H-terminated Si(100)-(2×1) (one H per dimer atom), etch step (*Si)2(*SiH)SiH + HCl(g) → (*Si)(*SiH)SiHCl + *SiH (HCl breaking the Si-Si back bond; biaxially strained by +2%), in-plane cell area of 1.23 nm² by RPBE//r2SCAN+rVV10 (remark: not checked against measurements) -> ΔE_ads prior to reaction (< 0 when bound) 0.15 eV, relative energy of the product (separated reactants = 0) 0.13 eV